Calculated properties

With PBEsol, we obtain for the (101) surface of TiVZn4 [P4/mmm] (10.6 Å film) a γ_surf of 1.9 J m-2.